DFT results

* Na3La9O3(BO3)8 [P-62m]: an estimate of Ce³⁺'s light (r2SCAN+U ΔSCF and a learned potential's force constants, scaled to measurement) predicted energy of the 5d–4f luminescence of Ce³⁺ 2.48 eV
* VCo4Ga3 [I4/mmm]: r²SCAN V/N 12 Å3/atom
* WTc2P12 [C2/c, no. 15]: r²SCAN V/N 15 Å3/atom
* YPdIn5 [P4/mmm, no. 123]: r²SCAN mass density 7.82 g cm⁻³, energy relative to competing phases 9 meV/atom, atomisation energy per atom 3.40 eV per atom, density of states at the Fermi energy 0.40 per eV per atom
* Mn6Co5Ga [Cmmm, no. 65]: r²SCAN maximum local moment m_max 3.30 μB, saturation magnetisation μ_0M_s 2.15 T, magnitude of the spin polarisation of the Fermi-level density of states 48 %, magnetic energy difference ΔE = E_other − E_FM (lowest-energy other order) 71 meV per magnetic atom
* MgBeSn2P4 [I-4, no. 82]: r²SCAN V/N 22 Å3/atom
* Tl2Mg3Cl8 [C2/m, no. 12]: r2SCAN+U, scaled to measurement Mn²⁺ emission energy (r2SCAN+U) 1.97 eV
* Zn5Te4Se [I-4, no. 82], (120) slab: the study of adsorption in HSE06 (starting from r2SCAN+rVV10's structures) HSE06-calculated oxygen adsorption energy ΔE_O 2.06 eV, HSE06-calculated sulfur adsorption energy ΔE_S 0.73 eV, HSE06 adsorption energy difference ΔE_O* − ΔE_S* 1.333 eV
* BiSb2 [P-3m1, no. 164]: HSE06 with spin-orbit coupling computed bandgap energy 0.0 eV
* gamma-Ni31Si12, Be in an interstitial position (Be_i): r²SCAN (remark: with one Ni atom pushed out of its site, with the framework broken) Be–host binding energy for a single guest atom 0.19 eV
* Ag2HgGeTeSe3 [Cm, no. 8], H in an interstitial position (H_i): a hydrogen-like model (on r2SCAN+rVV10's band mass) (remark: a hydrogen-like estimate) depth ΔE of the deepest defect level from the closer of E_c and E_v 0.01 eV, donor ionization energy ΔE_D from the conduction band edge 0.01 eV
* Ag3PS4 [Pmn2_1, no. 31], (010) slab: r2SCAN+rVV10 surface energy per unit area 0.3 J/m^2